DFT results

r²SCAN gives Mg8Rh2Ag (space group C2/m) a hyperbolic bandwidth of 0.00 eV and a mean imaginary dielectric constant ε₂ due to interband transitions at wavelengths of 800 to 2500 nm of 38.